First-principles data

Task: estimate the PET-MAD-S 1.6 (machine-learned potential) result for LaYPtPd in Amm2, #38.
Answer: bulk modulus B$_0$ 72 GPa

Task: estimate the PET-OMAD-S (machine-learned potential) result for Li$_2$TlAlSe$_4$ in I$\bar{4}$, #82.
Answer: bulk modulus B$_0$ 34 GPa

Task: estimate the PET-MAD-S 1.6 (machine-learned potential) result for Y$_2$SbTe in R3m, #160.
Answer: bulk modulus B$_0$ 58 GPa

Q: What does DFT-r2SCAN give for Mn$_2$VO$_4$ in C2/m, #12 (remark: not the ground state)?
A: The bulk modulus B$_0$ is 155 GPa.

Task: estimate the DFT-HSE06 result for PbSiGe2 in Pmm2.
Answer: bulk modulus B$_0$ 59 GPa

Task: estimate the PET-OMAD-S (machine-learned potential) result for MgCd$_2$SeTe$_2$ in P3m1, #156.
Answer: bulk modulus B$_0$ 40 GPa

Q: What does DFT-r2SCAN give for InAlBP$_3$ in Pmn2$_1$, #31?
A: The bulk modulus B$_0$ is 93 GPa.

Task: estimate the SevenNet-l3i5 (machine-learned potential) result for Pd$_5$Mn in Cmmm, #65.
Answer: bulk modulus B$_0$ 135 GPa

Task: estimate the MACE-MPA-0 (machine-learned potential) result for YCo2Ag in P4/mmm.
Answer: bulk modulus B$_0$ 106 GPa

Task: estimate the DFT-r2SCAN result for TiPdPb in F$\bar{4}$3m, #216.
Answer: bulk modulus B$_0$ 119 GPa

Q: What does DFT-PBEsol give for ZrNb2 in Cmcm?
A: The bulk modulus B$_0$ is 137 GPa.

Task: estimate the HISS result for Ti$_4$Ru in R$\bar{3}$m, #166.
Answer: bulk modulus B$_0$ 168 GPa

Task: estimate the DFT-r2SCAN result for Sr$_2$Pd$_3$ in Immm, #71.
Answer: bulk modulus B$_0$ 67 GPa

Task: estimate the SevenNet-0 (machine-learned potential) result for Ba$_3$InO in Pm$\bar{3}$m, #221.
Answer: bulk modulus B$_0$ 42 GPa

Q: What does DFT-PBEsol give for Ta$_3$Mo$_3$Ge$_2$Si in P$\bar{6}$2m, #189?
A: The bulk modulus B$_0$ is 237 GPa.

Q: What does PET-OMat-S (machine-learned potential) give for Sc$_2$SnSe$_3$S in Cm, #8?
A: The bulk modulus B$_0$ is 44 GPa.

Task: estimate the PET-OMat-S (machine-learned potential) result for La$_3$CuN$_3$ in P4/mmm, #123.
Answer: bulk modulus B$_0$ 110 GPa

Task: estimate the PET-OMat-S (machine-learned potential) result for YSc2In2N5 in Imm2.
Answer: bulk modulus B$_0$ 167 GPa

Q: What does DFT-PBEsol give for MoCoPt2 in Cmcm?
A: The bulk modulus B$_0$ is 287 GPa.

Q: What does DFT-HSE06 give for BaCaZn$_2$Sn$_2$ in P$\bar{3}$m1, #164?
A: The bulk modulus B$_0$ is 40 GPa.

Q: What does EAM (force field) give for PtAgCu$_6$ in P4/mmm, #123?
A: The bulk modulus B$_0$ is 96 GPa.

Q: What does PET-OMat-S (machine-learned potential) give for NbVAg8 in Cmmm?
A: The bulk modulus B$_0$ is 102 GPa.

Task: estimate the PET-MAD-S 1.6 (machine-learned potential) result for HgCd2ZnTe4 in I-4.
Answer: bulk modulus B$_0$ 41 GPa

Q: What does DFT-PBEsol give for Cu$_2$Al$_2$SeTe$_3$ in C2, #5?
A: The bulk modulus B$_0$ is 61 GPa.